First-principles data

Q: What does r2SCAN give for the (100) facet of W-Pd compound WPd8 (space group I4/mmm)?
A: The surface energy is 1.91 J/m².